First-principles data

[learned potential, on a structure that it relaxed and DFT didn't] Ti8C4N3(010) surface (space group No. 12): O adsorption energy from a machine-learned potential (geometry optimized with that potential, not DFT) = -3.09 eV